Compound; Space group; Functional; Result
CrMnO5P; #15; r²SCAN+U; calculated minimum direct band gap 2.26 eV
chalcopyrite-type LiN2P; -; the RPA on formation and cohesion (on PBE's orbitals); "formation energy E_f at the RPA level -0.83 eV per atom; RPA cohesive energy 4.44 eV per atom"
B2MnNiO6; #148; r²SCAN+U; formation energy per atom -2.1 eV per atom
B1 holmium monosulfide; -; PBE; "density 7.91 g cm⁻³; signed distance to the hull of all other phases (positive above) -185 meV per atom; density of states at the Fermi level 0.44 per eV per atom"
CrGeO3; #14; r²SCAN+U; "maximum on-site magnetic moment 3.14 Bohr magnetons; saturation magnetization 0.00 T; magnetic energy difference ΔE = E_other − EFM (lowest-energy other order) -2.3 meV per magnetic atom"
double perovskite bismuth nickel manganese oxide; #14; r²SCAN; "density 9.07 g cm⁻³; signed distance to the hull of all other phases (positive above) 27 meV per atom; cohesive energy Ec 4.44 eV per atom"
FeIrMn4; #99; r²SCAN; "density 9.26 g cm⁻³; cohesive energy Ec 4.24 eV per atom; density of states at the Fermi level 0.527 per eV per atom"
B6O23Si7; #46; r²SCAN; volume 24 Å3/atom
CHf3Re2Si3; #193; r²SCAN; formation energy per atom -0.7 eV per atom
RbKCu2F6; P4/nbm; r²SCAN; volume 14 Å3/atom
RbSeTl; #215; r²SCAN+rVV10; calculated band gap 1.9 eV
YZrI6; P-62m; r²SCAN+rVV10; "density 4.79 g cm⁻³; signed distance to the hull of all other phases (positive above) 15 meV per atom; cohesive energy Ec 3.73 eV per atom"
Os2Si2Y; #139; r²SCAN+rVV10; "density 10.54 g cm⁻³; signed distance to the hull of all other phases (positive above) -91 meV per atom; cohesive energy Ec 7.01 eV per atom; density of states at the Fermi level 0.51 per eV per atom"
InRbScSe3; #12; r²SCAN+rVV10; formation energy per atom -1.5 eV per atom
MgP2; #14; DD-r²SCANH; difference between the lowest direct and fundamental band gaps (E_dir − Eg) in DD-r2SCANH 0.15 eV
sodium lutetium sulfide; #166; r²SCAN; calculated band gap 2.7 eV